RhLiF5 [C2/c] by r2SCAN → mean electron effective mass 17.00 m_e
OsCeP2 [R-3m] by r2SCAN → mean electron effective mass 2.60 m_e
PdNa6F8 [Fm-3m] by r2SCAN → mean electron effective mass 9.50 m_e
PbSb2Te4 [R-3m] by r2SCAN+rVV10 → mean electron effective mass 0.20 m_e
C15H9Br3N2O4S [P-1] by r2SCAN+rVV10 → mean electron effective mass 9.10 m_e
Bi2Au2K3Rb [Pm] by r2SCAN+rVV10 → mean electron effective mass 0.37 m_e
LiCoC2O6 [R-3] by r2SCAN+U → mean electron effective mass 7.10 m_e
Ba2BeO3 [Cmce] by r2SCAN → mean electron effective mass 0.80 m_e
K2ZnSi2O6 [C2221] by r2SCAN → mean electron effective mass 0.47 m_e
LaRh(BO3)2 [R-3] by r2SCAN → mean electron effective mass 2.00 m_e
ZnPaMo2O8 [I-4] by r2SCAN+U → mean electron effective mass 5.20 m_e
Ba5Sb3O [I4/mcm] by r2SCAN+rVV10 → mean electron effective mass 1.80 m_e